Computed values

TASK gives the (010) surface plane of In2La2Pd in C2/m (6.0 Å thick) a density of states within about 0.2 eV of the Fermi level of 0.545 states/eV per atom.